In experiments on AgInSnSe4 (tetragonal), the band gap is 0.94 eV. HSE06 with spin-orbit coupling predicts that AgInSnSe4 (I-4) has a computed band gap of 1.44 eV.
r2SCAN predicts that Co4Mn3Si (I4/mmm, no. 139) has a largest atomic moment of 3.12 μB, a magnetisation of 1.69 T, a size of the spin polarisation at Fermi level of 99 % and a lead of parallel spins over the best other order of 106 meV per magnetic atom.
r2SCAN+rVV10 predicts that Sr2LaBeO5 (Pnma) has a density of 5.62 g/cm³, an energy above competing phases of 36 meV/atom and a cohesive energy of 5.99 eV/atom.
r2SCAN+D4 gives Ge2Se (Cmcm, no. 63) a bulk modulus of 35 GPa.